DFT-r2SCAN run on cubic CsPbCl3 (Pm-3m) finished: calculated band gap = 2.5 eV
r2SCAN+rVV10 run on WZrTe₄ (Cmm2, No. 35) finished: average DOS within approximately ±0.2 eV of the Fermi level = 0.460 states/eV per atom